Computed values

Task: estimate the PBEsol on rescaled r²SCAN geometries result for cleavage through a sheet of Ga on Cu sites in the (100) plane of copper in Fm-3m (3.92 Ga atoms/nm² (1 per 4 primitive surface cells), charge-neutral supercell, cleaved between atomic layers 1.79 Å apart) (remark: not checked against measurements).
Answer: change in the rigid work of separation per Ga atom (from the pure crystal's) -0.41 eV, peak traction (in rigid separation, estimated at r2SCAN's peak opening) 23.1 GPa and relative change in the peak traction (from the pure crystal's, estimated at r2SCAN's peak opening) -7.4 %